Task: estimate the DFT (PBEsol) result for Ta6W in C2/m (+4.5% biaxial strain in the (010) plane, other dimensions held).
Answer: density of states within about 0.2 eV of the Fermi level 1.225 states/eV per atom, energy relative to the unstrained cell 92.65 meV/atom and mean in-plane stress, positive in tension 17.27 GPa

Task: estimate the r2SCAN meta-GGA result for PdCo3SiGe3 in Cm (-2.4% biaxial strain in the (100) plane).
Answer: longest distance from Co to its first shell of neighbours 2.844 Å and strain normal to the (100) plane 2.919 %

Q: What does DFT (PBEsol) give for Fe3Ni4Si in I4/mmm?
A: The transverse speed of sound in a polycrystal is 3.282 km/s and the elastic Debye temperature is 496.1 K.

Q: What does PET-OMat-S (machine-learned potential) give for Hf8NiAu3 in P4/mmm, No. 123?
A: The formation energy is -0.42 eV/atom.

Q: What does SevenNet-l3i5 (machine-learned potential) give for RuCoSi in P4/nmm, No. 129 (-3% biaxial strain in the (001) plane)?
A: The energy relative to the unstrained cell is 13.38 meV/atom and the mean in-plane stress, positive in tension is -5.266 GPa.

Q: What does LAK give for cotunnite-type stannous chloride (started as Pnma) (remark: doubtful: it includes the strain energy of another functional's geometry)?
A: The formation energy is -1.25 eV/atom.
Measurements on it find a formation enthalpy of -331 kJ/mol (rhombic, 298 K).

Q: What does BEEF-vdW give for Ba4Pd4Li3CuZn4 in R3m, No. 160?
A: The calculated band gap is 0.00 eV.

Task: estimate the r2SCAN meta-GGA result for Mn7Ru in I4/mmm, No. 139 (on the lattice of V7Ru).
Answer: net magnetic moment 3.15 μB/atom

Task: estimate the HSE06 hybrid DFT result for Mg2CdZnS4 in Cm, No. 8 (at 3 GPa).
Answer: calculated smallest direct gap 3.402 eV

Task: estimate the DFT (PBEsol) result for Ca2LiPt4Ge3 in P-4m2, No. 115.
Answer: calculated band gap 0.00 eV

Q: What does vdW-DF give for LaIrPd in Imma, No. 74 (+4.5% biaxial strain in the (001) plane, other dimensions held)?
A: The density of states within about 0.2 eV of the Fermi level is 0.686 states/eV per atom.

Q: What does DFT (PBEsol) give for Ta4VFe3 in I4/mmm?
A: The net magnetic moment is 0.17 μB/atom.